First-principles data

RuCoNiSi6 in #44; DFT (PBE); density of states within about 0.2 eV of the Fermi energy: 0.355 states/eV per atom
Re3Ir in #139, +2% biaxial strain in (001), no Poisson relaxation; r2SCAN meta-GGA; density of states within about 0.2 eV of the Fermi energy: 0.758 states/eV per atom; average vF: 5.583 10⁵ m/s; energy difference ΔE with respect to the unstrained lattice: 31.40 meV per atom; average in-plane stress (tensile positive): 16.31 GPa
Fe3NiO4 in Pmmm, -2% biaxial strain in the (001) plane; DFT (PBEsol) (remark: doubtful); density of states within about 0.2 eV of the Fermi energy: 0.806 states/eV per atom; spin polarization near the Fermi level: -69.56 %; energy difference ΔE with respect to the unstrained lattice: 3.777 meV per atom
D022 VPd3 in I4/mmm; revPBE; density of states within about 0.2 eV of the Fermi energy: 0.796 states/eV per atom; average vF: 3.066 10⁵ m/s; spin polarization near the Fermi level: 39.16 %; largest atomic spin magnetic moment: 0.788 μB
HgInAl in #216; AM05; density of states within about 0.2 eV of the Fermi energy: 0.373 states/eV per atom; average vF: 10.91 10⁵ m/s
NbSnSe4 in #164; PBE+D3(BJ); density of states within about 0.2 eV of the Fermi energy: 0.379 states/eV per atom
ZnGa2PbO6 in #187; DFT (PBE) (remark: doubtful); density of states within about 0.2 eV of the Fermi energy: 0.190 states/eV per atom
Ti2MnFe in #123, +1.5% isotropic strain within the (001) plane; LDA (VWN); density of states within about 0.2 eV of the Fermi energy: 0.797 states/eV per atom; average vF: 3.242 10⁵ m/s; spin polarization near the Fermi level: -21.01 %; largest atomic spin magnetic moment: 0.454 μB
Ta3Al5 in Pmmm; optB86b-vdW; density of states within about 0.2 eV of the Fermi energy: 0.506 states/eV per atom
ordered PtGe0.5Si0.5 in #31, -1.5% isotropic strain within the (001) plane; DFT (PBE); density of states within about 0.2 eV of the Fermi energy: 0.243 states/eV per atom; energy difference ΔE with respect to the unstrained lattice: 5.414 meV per atom; average in-plane stress (tensile positive): -3.603 GPa
Ti2AgAl in #123; MS2; density of states within about 0.2 eV of the Fermi energy: 1.036 states/eV per atom; average vF: 2.936 10⁵ m/s
TiW in #65, -2% isotropic strain within the (001) plane; r²SCAN+rVV10; density of states within about 0.2 eV of the Fermi energy: 1.301 states/eV per atom; average vF: 4.281 10⁵ m/s